Calculated properties

DFT (LDA) run on LaCuO3 (R-3c), Lu substituting for La, 1 in 8 (remark: doubtful: it includes the strain energy of another functional's geometry) finished: substitution energy E_sub = 0.79 eV
PET-OMat-S (machine-learned potential) run on Cd₅ZnS₂Te₄ (No. 1), phosphorus-for-tellurium substitution (site 3 of 4), 1 in 8 finished: substitution energy E_sub = 1.13 eV
SOGGA run on Co₃Al (No. 225), iridium-for-cobalt substitution (next to 4 Al and 4 Co), 1 in 24 (remark: doubtful: it includes the strain energy of another functional's geometry) finished: substitution energy E_sub = -0.10 eV
rMS-RPBEl run on AuSnBi (No. 156), aluminum-for-tin substitution, 1 in 9 (remark: doubtful: it includes the strain energy of another functional's geometry) finished: substitution energy E_sub = 0.19 eV